{"formula": "carbon dangling bond (C on a top-layer Si site, with three C neighbors) near the interface between SiO₂ and the polar faces of 4H-SiC (model 4)", "case": "1.1 Å inside 4H-SiC from interface 1, SiO₂/4H-SiC on the (0001) Si face", "xc": "TASK", "remark": "one site in one model; one charge is only metastable; the same calculation in HSE06 failed its lab check", "position of the 0/-1 charge transition level relative to the valence-band maximum of 4H-SiC [eV]": 3.08}